Computed values

Ru(0001) (clean surface), C atom (bonded to 2 H and 2 C; one of 2 alike) of intact adsorbed butanal, adsorbed at a surface density of 0.99 × 10¹⁴ per cm² by RPBE ΔSCF on r2SCAN+rVV10 geometries (remark: not checked against measurements) -> core-level C 1s binding-energy shift (relative to C bonded to 2 H and 2 C in gaseous butanal, a mean over 2 such atoms, after adding the adsorbate-free surface's work function) -1.36 eV